[DD-RSH-CAM] rutile MgF2 in P4_2/mnm, Ir_Mg center (remark: the carriers may be the host's own; a charge may not be stable; a further charge may be stable): maximum stable charge state = 3 e
[r2SCAN with HSE06 band edges] Ga3AlP4 in P-43m, Pb_Ga center, alloy with ordered site occupancies (remark: this method missed its lab check): maximum stable charge state = 1 e, lower limit of the stable charge states = -1 e
[HSE] wurtzite CdS, Rh_Cd center (remark: a charge may not be stable): maximum stable charge state = 2 e
[DD-RSH-CAM] Al8SbAs7 in F-43m, Cr_i center, alloy with ordered site occupancies (remark: a lower state may be missing; a charge may not be stable; a further charge may be stable; this method missed its lab check): maximum stable charge state = 2 e
[DD-RSH-CAM] 2H-MoTe2 in P6_3/mmc, Ag_i center (remark: a lower state may be missing; this method missed its lab check): maximum stable charge state = 1 e, lower limit of the stable charge states = 0.00 e
[r2SCAN with HSE06 band edges] beta-MoSi2 in P6222, interstitial Au (remark: a lower state may be missing; a charge may not be stable; a further charge may be stable; this method missed its lab check): maximum stable charge state = 1 e, lower limit of the stable charge states = -1 e
[r2SCAN with HSE06 band edges] MgZnO2 in Pmc21, Sn on Mg's site, an ordered alloy (remark: a further charge may be stable): maximum stable charge state = 2 e, lower limit of the stable charge states = 0.00 e
[r2SCAN with HSE06 band edges] zircon-type ZrSiO4, Ni_Si center (remark: a charge may not be stable; a lower state may be missing; the carriers may be the host's own; this method missed its lab check): maximum stable charge state = 2 e
[HSE] Mg3CdTe4 in P-43m, Pb_Mg center, alloy with ordered site occupancies (remark: a further charge may be stable): maximum stable charge state = 2 e, lower limit of the stable charge states = 0.00 e
[r2SCAN with HSE06 band edges] GaP, Cd_Ga center (remark: this method missed its lab check): maximum stable charge state = 0.00 e, lower limit of the stable charge states = -1 e
[r2SCAN with HSE06 band edges] bixbyite In2O3, Mg_In center, 24d Wyckoff site with 6 oxygen neighbors, average site–O distance 2.19 Å (remark: this method missed its lab check): maximum stable charge state = 1 e, lower limit of the stable charge states = -1 e
[DD-RSH-CAM] cubic Sc2O3 in Ia-3, Ir on Sc's site, on the 8a site with 6 O neighbours at a mean 2.12 Å: maximum stable charge state = 3 e, lower limit of the stable charge states = -4 e
[DD-RSH-CAM] rhombohedral LaAlO3 in R-3c, Y on Al's site (remark: a charge may not be stable; a further charge may be stable): maximum stable charge state = 1 e
[HSE] C-type Dy2O3, Ni substituting for Dy, at the 8a Wyckoff position with 6 O nearest neighbours, average distance 2.28 Å (remark: a further charge may be stable; this method missed its lab check): maximum stable charge state = 1 e, lower limit of the stable charge states = -2 e
[r2SCAN with HSE06 band edges] rhombohedral BaTiO3 in R3m, Y on Ti's site (remark: a further charge may be stable; this method missed its lab check): maximum stable charge state = 1 e, lower limit of the stable charge states = -1 e
[DD-RSH-CAM] orthorhombic Sb2S3, Ge_S center, at the 4c position, 3 × Sb at ⟨d⟩ = 2.75 Å (remark: a further charge may be stable): maximum stable charge state = 4 e, lower limit of the stable charge states = -2 e
[DD-RSH-CAM] tetragonal perovskite PbTiO3, Bi_Ti center (remark: this method missed its lab check): maximum stable charge state = 1 e, lower limit of the stable charge states = -1 e
[DD-RSH-CAM] Zn₄SeS₃ in P4̄3m, B replacing Zn, alloy with an ordered atomic arrangement (remark: this method missed its lab check): maximum stable charge state = 1 e, lower limit of the stable charge states = -1 e
[r2SCAN with HSE06 band edges] InAl3As4 in P-43m, B_i center, alloy with ordered site occupancies (remark: a charge may not be stable; a lower state may be missing; a further charge may be stable): maximum stable charge state = 3 e
[r2SCAN+rVV10 with HSE06 band edges] rock-salt PbSe, W_i center (remark: a lower state may be missing; a further charge may be stable; this method missed its lab check): maximum stable charge state = 4 e, lower limit of the stable charge states = 2 e